Benchmark for Ba7Ga4Sb9 (Pmmn)

Density. Calculations give 5.54 g/cm³ with r2SCAN+rVV10. In the lab it is 5.58 g/cm³ (orthorhombic, calculated from X-ray cell) and 5.54 g/cm³ (orthorhombic, experimental, not from X-ray cell).